Computed values

lithium gallium lead oxide (LiGaPb2O6) (P-31m), vanadium-on-Pb substitution, substitution level 1/6 | PET-MAD-S 1.6+D3(BJ) (machine-learned potential) | energy of substitution: -5.30 eV
half-Heusler MgPtSn | mBEEF | density of states N(E) averaged over approximately EF ± 0.4 eV: 0.415 states/eV per atom
ordered MgS0.5Se0.5 (Pmn21) | HSEsol | calculated bandgap: 3.67 eV
titanium selenide (Ti3Se5) (P-1), point defect V_Ti (q = 0) (site 4 of 4), 32-atom host supercell | DFT-r2SCAN | density of states N(E) averaged over approximately EF ± 0.4 eV: 0.489 states/eV per atom